Simulation summary

r2SCAN+rVV10 predicts that monoclinic MoSn3As6 in No. 4 has a density ρ of 6.21 g/cm³, a decomposition energy (negative if stable) of 69 meV per atom, an atomisation energy per atom of 3.56 eV atom⁻¹ and a total density of states (TDOS) at EF of 0.10 per eV per atom. r2SCAN gives hexagonal Zn5N3 in No. 194 a density ρ of 5.80 g/cm³, a decomposition energy (negative if stable) of 136 meV per atom, an atomisation energy per atom of 2.61 eV atom⁻¹ and a total density of states (TDOS) at EF of 0.29 per eV per atom. r2SCAN gives rhombohedral CaMn2Co5 in No. 160 a density ρ of 5.95 g/cm³, a decomposition energy (negative if stable) of 67 meV per atom, an atomisation energy per atom of 4.07 eV atom⁻¹ and a total density of states (TDOS) at EF of 0.40 per eV per atom. r2SCAN predicts that trigonal LiAu6Sn9 in No. 156 has a density ρ of 9.83 g/cm³, a decomposition energy (negative if stable) of 31 meV per atom, an atomisation energy per atom of 3.37 eV atom⁻¹ and a total density of states (TDOS) at EF of 0.37 per eV per atom. r2SCAN gives ThCr2Si2-type SrCo2P2 a density ρ of 5.39 g/cm³, a decomposition energy (negative if stable) of -72 meV per atom, an atomisation energy per atom of 4.45 eV atom⁻¹ and a total density of states (TDOS) at EF of 0.47 per eV per atom. r2SCAN gives hexagonal close-packed wolfram a density ρ of 18.72 g/cm³, an atomisation energy per atom of 7.39 eV atom⁻¹ and a total density of states (TDOS) at EF of 0.867 per eV per atom. When W (Im-3m) is measured, the cohesive energy is 8.66 eV per atom (0 K). When W (bcc, Im-3m) is measured, the density is 19.3 g/cm³ (wire). r2SCAN+U predicts that monoclinic Cu3VO3 in No. 12 has a density ρ of 6.25 g/cm³, a decomposition energy (negative if stable) of 49 meV per atom and a total density of states (TDOS) at EF of 0.14 per eV per atom. r2SCAN+rVV10 gives monoclinic Ag3ScZrTe5 in No. 12 a density ρ of 6.40 g/cm³, a decomposition energy (negative if stable) of 97 meV per atom and an atomisation energy per atom of 3.84 eV atom⁻¹. r2SCAN gives cubic LiAlCr4S8 in No. 216 a density ρ of 3.30 g/cm³, a decomposition energy (negative if stable) of -17 meV per atom and an atomisation energy per atom of 4.24 eV atom⁻¹. PBEsol gives orthorhombic Ti4CoPd11 in No. 38 a density ρ of 10.38 g/cm³, a decomposition energy (negative if stable) of 23 meV per atom and a total density of states (TDOS) at EF of 0.29 per eV per atom. r2SCAN predicts that HfSi2N4 in P21/c has a density ρ of 6.22 g/cm³, a decomposition energy (negative if stable) of 75 meV per atom and an atomisation energy per atom of 6.38 eV atom⁻¹. r2SCAN+rVV10 predicts that orthorhombic ScIrS3 in No. 62 has a density ρ of 6.46 g/cm³, a decomposition energy (negative if stable) of 134 meV per atom and an atomisation energy per atom of 5.44 eV atom⁻¹.